Computed values

r2SCAN gives a-SiC0.2N1.022 (density 2.861 g/cm³) (remark: a learned potential made the glass) a static dielectric constant ε0 of 9.26.

r2SCAN gives a-Sn–Ga–In–Si–O (19.4 at.% Sn, 7.8 at.% Ga, 4.2 at.% In, 3.9 at.% Si and 64.7 at.% O) (remark: a learned potential made the glass) a static dielectric constant ε0 of 12.9.

r2SCAN gives a-Hf–Al–La–Nb–O (14.6 at.% Hf, 9.9 at.% Al, 7.1 at.% La, 3.9 at.% Nb and 64.5 at.% O) (remark: a learned potential made the glass) a static dielectric constant ε0 of 17.6.

r2SCAN with HSE06's shift gives a-GeSiTeSe (atomic ratio Ge:Si:Te:Se = 27:22:24:27) (remark: a learned potential made the glass) a n (λ = 1550 nm) of 3.303.